crystal, symmetry, method, atomic volume [Å³ per atom]
Ba2Sr2ZnSc2HfO8Te2, I-4m2, r²SCAN, 18